Computed values

HSE06 hybrid DFT gives C on Si's site in beta-Si3N4 (P63/m) a nearest-neighbor C-N distance (charge state +1) of 1.37 Å and a C displacement from the ideal lattice site, charge state +1 of 0.67 Å.